DFT results

Crystal & Space group & Theory & Frequency of the strongest IR mode [cm⁻¹] & Band strength A of the most intense IR absorption [km/mol] & Summed IR intensity ΣI_IR [km/mol] & Highest longitudinal-optic (LO) polar mode frequency [cm⁻¹] \\
\hline
orthorhombic Hf$_{3}$O$_{3}$N$_{2}$ & Cmc2$_{1}$ & r2SCAN & 462 & 3062 & 11148 & 875 \\
tetragonal GdTl$_{9}$Te$_{6}$ & I4/m & r2SCAN+rVV10 and PBEsol & 51 & 829 & 3738 & 124 \\
monoclinic Fe$_{4}$YLa$_{3}$O$_{12}$ & Pm & r2SCAN+U and HSE06 & 267 & 2474 & 21730 & 663 \\
Ca3Mn(SO4)2(OH)6·3H2O & P63/mmc & r2SCAN+U and HSE06 & 3513 & 5390 & 27748 & 3610 \\